KNaLi2Be4Sb3P (Cm) was studied in HSE06 (remark: doubtful: it includes the strain energy of another functional's geometry), where its alloy formation enthalpy from the C2/m parent compounds KNaLi2Be4P4 and KNaLi2Be4Sb4 equals 22.54 meV/atom.
InAlO2 (P63/mmc) was studied in LDA, where its theoretical bandgap equals 0.00 eV.
ordered MgSn0.5Si0.5O3 (R3) was studied in rigid-ion Morse (force field), where its isotropic shear modulus μ (Hill approximation) equals 74.29 GPa, its Young's modulus E in the Hill approximation equals 193.5 GPa, its largest normal-mode wavenumber at the simulation cell's Brillouin-zone center equals 830.1 1/cm, its isotropic Poisson ratio (VRH) equals 0.302, its longitudinal sound velocity v_l (polycrystalline) equals 7.477 km/s and its speed of sound (shear waves, polycrystal) equals 3.980 km/s.
Within r2SCAN, Rh2CdHg3 (Cmmm) is found to have a lattice parameter a of 4.223 Å, a unit-cell edge length b of 12.88 Å, a cell length c of 3.965 Å, a ρ_calc of 14.17 g/cc, an average distance from each atom to its closest neighbor of 2.841 Å and a shortest bond length from Cd to its first coordination sphere of 2.897 Å.
Within HSE12, In3Al4P4As3 (R3m) (lattice parameters set to In3Al4P4Sb3 values) is found to have a theoretical bandgap of 1.17 eV.
VNb4 (C2/m) was studied in HSEsol (remark: doubtful: it relaxed to a cell whose proportions differ from the given one's by over 8%; without LO-TO splitting), where its top zone-centre optical mode equals 215 1/cm.
Within PBEsol, Mo2CP (P63/mmc) is found to have a K_0 of 218 GPa.
Within r2SCAN, BaTa2As2O11 (R-3m) (-2.4% (11-20) biaxial strain) is found to have a lattice parameter a of 5.381 Å, a cell length c of 28.26 Å, a ρ_calc of 5.689 g/cc, an average distance from each atom to its closest neighbor of 1.808 Å, a longest O–neighbour distance in the first coordination sphere of 1.885 Å and a strain component in the direction normal to (11-20) of 1.599 %.
Within PBEsol, ordered Ti2CGe0.5Sn0.5 (P-6m2) (remark: without LO-TO splitting) is found to have a top zone-centre optical mode of 636 1/cm.
Cu4Hg2SiGeS8 (Pm) was studied in r2SCAN+rVV10, where its theoretical bandgap equals 0.57 eV.
ZnSb2Te (R3m) was studied in optB88-vdW, where its mean atomic volume equals 32.2 Å³/atom.
Within SevenNet-l3i5 (machine-learned potential), Zr2TiGa intermetallic (P4/mmm) is found to have a mean atomic volume of 19.5 Å³/atom.
Within PET-OMat-S (machine-learned potential), ordered HgTe0.25Se0.75 (P-43m) is found to have an isotropic shear modulus μ (Hill approximation) of 14.68 GPa, a Young's modulus E in the Hill approximation of 39.23 GPa, a largest normal-mode wavenumber at the simulation cell's Brillouin-zone center of 146.0 1/cm, an alloy formation enthalpy from the F-43m parent compounds HgTe and HgSe of 5.452 meV/atom, an isotropic Poisson ratio (VRH) of 0.336 and a longitudinal sound velocity v_l (polycrystalline) of 2.817 km/s.
HfCo2In intermetallic (Immm) was studied in r2SCAN, where its ρ_calc equals 11.39 g/cc, its average distance from each atom to its closest neighbor equals 2.689 Å and its average bond length from In to its 8 closest atoms equals 2.690 Å.
Within PBEsol, K2PbI4 (C2/m) is found to have a speed of sound (shear waves, polycrystal) of 1.193 km/s and a Debye temperature from elastic wave velocities of 113.4 K.
Within PET-OMat-S+D3(BJ) (machine-learned potential), Cd3ZnTe4 (Amm2) (+1.5% uniaxial strain along [100]) (remark: without LO-TO splitting) is found to have a top zone-centre optical mode of 167 1/cm.
the tin hafnium fluoride SnHfF6 (Fm-3m) was studied in DSH, where its theoretical min. direct gap equals 8.172 eV.
Within HSE06, ZrCo2P2 (P-3m1) (+2% uniaxial strain along [11-20]) is found to have a lowest zone-center optical phonon frequency (negative if imaginary) of 175.1 1/cm.
the sodium thallium indium oxide Na3Tl2InO6 (C2/m) was studied in PBEsol, where its m_h* (harmonic average over directions) equals 1.261 m0, its isotropic shear modulus μ (Hill approximation) equals 46.49 GPa, its Young's modulus E in the Hill approximation equals 118.6 GPa, its isotropic Poisson ratio (VRH) equals 0.275 and its longitudinal sound velocity v_l (polycrystalline) equals 4.544 km/s.
Within PBEsol, Mg4YSc3Ir2 intermetallic (Amm2) (-0.75% (010) biaxial strain) is found to have a lowest zone-center optical phonon frequency (negative if imaginary) of 83.25 1/cm.
Within HSEsol+SOC, LiThNS (R-3m) is found to have a theoretical bandgap of 2.69 eV.
MnCo2Pd (P4mm) was studied in r2SCAN, where its lowest zone-center optical phonon frequency (negative if imaginary) equals 118.8 1/cm.
the beryllium scandium aluminum selenide BeScAlSe4 (I-4) was studied in r2SCAN, where its formation enthalpy equals -1.20 eV/atom.
Within PET-OMAD-S (machine-learned potential), ordered VTa0.5Nb0.5C2 (Pmmm) is found to have a mean atomic volume of 10.0 Å³/atom.